DFT results

MACE-MPA-0 (machine-learned potential) gives cubic GeAl2O4 (space group Fd-3m) (remark: doubtful: the cell is unstable against strain in DFT) an elastic stiffness c11 of 206.6 GPa, an elastic stiffness c12 of 135.5 GPa and an elastic stiffness c44 of -57.09 GPa.
MACE-MPA-0 (machine-learned potential) gives NbNiAl2 (space group I-4m2) (-1.5% biaxial strain in the (001) plane) (remark: without LO-TO splitting) a highest optical phonon frequency at Γ of 382 1/cm.
DFT (PBE) predicts that a two-dimensional crystal of TiZrSnS6 has a valence band maximum below the vacuum level of 6.44 eV.
DFT (PBE) gives tetragonal HfBa2S4 (space group I4/mmm) a mean atomic volume of 27.8 Å³ per atom.